At the DFT (r2SCAN) level, PtCa3Sr (Cmmm) shows a density of 3.79 g cm⁻³, a decomposition energy ΔE_d (compound minus competing phases) of 30 meV/atom, an atomisation energy per atom of 3.23 eV atom⁻¹ and a DOS at E_F of 0.68 per eV per atom. At the DFT (r2SCAN) level, CsTaF6 (R-3) shows a density of 4.89 g cm⁻³, a decomposition energy ΔE_d (compound minus competing phases) of -64 meV/atom and an atomisation energy per atom of 5.28 eV atom⁻¹. At the DFT (r2SCAN) level, PaInO4 (R-3m) shows a density of 9.04 g cm⁻³ and an atomisation energy per atom of 6.31 eV atom⁻¹. At the r²SCAN+rVV10 level, IrTiP (F-43m) shows a density of 9.44 g cm⁻³ and an atomisation energy per atom of 6.40 eV atom⁻¹. As measured, ZrSrO3 (Pm-3m) has a density of 5.48 g/cm³ (cubic perovskite, pycnometry). At the r²SCAN+rVV10 level, cubic ZrSrO3 (Pm-3m) shows a density of 5.32 g cm⁻³, a decomposition energy ΔE_d (compound minus competing phases) of 54 meV/atom and an atomisation energy per atom of 6.89 eV atom⁻¹. According to DFT (r2SCAN), ScBaO2F (P4/mmm) has a density of 5.37 g cm⁻³, a decomposition energy ΔE_d (compound minus competing phases) of 75 meV/atom and an atomisation energy per atom of 6.24 eV atom⁻¹. According to DFT (r2SCAN), Mg2Sn(CN2)N2 (P-3m1) has a density of 4.48 g cm⁻³, a decomposition energy ΔE_d (compound minus competing phases) of 38 meV/atom and an atomisation energy per atom of 4.77 eV atom⁻¹. According to r²SCAN+rVV10, Bi4O7 (P212121) (no spin) has a density of 9.42 g cm⁻³. Experimentally, LiBH4 (Pnma) has a density of 0.666 g/cm³. According to DFT (r2SCAN), LiBH4 (F-43m) has a density of 0.44 g cm⁻³, a decomposition energy ΔE_d (compound minus competing phases) of 112 meV/atom and an atomisation energy per atom of 3.11 eV atom⁻¹. At the r²SCAN+rVV10 level, TiSiTe (I4/mmm) shows a density of 5.48 g cm⁻³, a decomposition energy ΔE_d (compound minus competing phases) of 102 meV/atom, an atomisation energy per atom of 4.68 eV atom⁻¹ and a DOS at E_F of 0.16 per eV per atom. According to DFT (r2SCAN), BeCaGe (P4/nmm) has a density of 3.62 g cm⁻³, a decomposition energy ΔE_d (compound minus competing phases) of 61 meV/atom and a DOS at E_F of 0.10 per eV per atom. According to DFT (r2SCAN), AlLiRb2F6 (P-3m1) has a density of 3.63 g cm⁻³, a decomposition energy ΔE_d (compound minus competing phases) of 24 meV/atom and an atomisation energy per atom of 4.64 eV atom⁻¹. At the r²SCAN+rVV10 level, H5O2F (C2/m) shows a density of 1.56 g cm⁻³ and an atomisation energy per atom of 3.49 eV atom⁻¹. According to DFT (r2SCAN), VCdAgO4 (P1) has a density of 5.69 g cm⁻³, a decomposition energy ΔE_d (compound minus competing phases) of 38 meV/atom and an atomisation energy per atom of 4.58 eV atom⁻¹. At the DFT (r2SCAN) level, InSn2Ta3O10 (P4/mmm) shows a density of 7.48 g cm⁻³, a decomposition energy ΔE_d (compound minus competing phases) of 205 meV/atom and an atomisation energy per atom of 6.15 eV atom⁻¹. At the DFT (r2SCAN) level, CaPtSi3 (I4mm) shows a density of 6.03 g cm⁻³, an atomisation energy per atom of 5.04 eV atom⁻¹ and a DOS at E_F of 0.27 per eV per atom. In the lab, Rb2O (Fm-3m) shows a density of 4 g/cm³. According to rev-vdW-DF2, Rb2O (P4_2/mnm) has a density of 3.41 g cm⁻³ and a DOS at E_F of 0.041 per eV per atom. According to r²SCAN+rVV10, InSb2Se4Br (C2/m) has a density of 5.65 g cm⁻³, a decomposition energy ΔE_d (compound minus competing phases) of -8 meV/atom and an atomisation energy per atom of 3.07 eV atom⁻¹. At the DFT (r2SCAN) level, K2Pb2Se3 (R3) shows a density of 5.28 g cm⁻³ and an atomisation energy per atom of 3.09 eV atom⁻¹. At the DFT (r2SCAN) level, ZnK2SiSe4 (I-42m) shows a density of 3.90 g cm⁻³, a decomposition energy ΔE_d (compound minus competing phases) of 19 meV/atom and an atomisation energy per atom of 3.29 eV atom⁻¹. According to DFT (r2SCAN), NbAlB2 (P-6m2) has a density of 5.35 g cm⁻³, an atomisation energy per atom of 6.01 eV atom⁻¹ and a DOS at E_F of 0.14 per eV per atom. At the r²SCAN+rVV10 level, ZnRb2Te2 (Pmmn) shows a density of 4.23 g cm⁻³, a decomposition energy ΔE_d (compound minus competing phases) of 70 meV/atom and an atomisation energy per atom of 2.64 eV atom⁻¹. According to r²SCAN+D4, Ti2N2IBr (Cmcm) has a density of 4.53 g cm⁻³ and a decomposition energy ΔE_d (compound minus competing phases) of 10 meV/atom. Experiment gives MoO3 (Pnma) a density of 4.69 g/cm³ (298 K). Experiment gives MoO3 (orthorhombic, Pnma) a cohesive energy of 2136 kJ/mol (atomization energy at 0 K). At the r²SCAN+rVV10 level, MoO3 (Cmcm) shows a density of 4.23 g cm⁻³, a decomposition energy ΔE_d (compound minus competing phases) of 17 meV/atom and an atomisation energy per atom of 5.71 eV atom⁻¹.